Calculated properties

ZnPb4S4Se in R3m; HSE06 hybrid DFT; E_form -0.5 eV per atom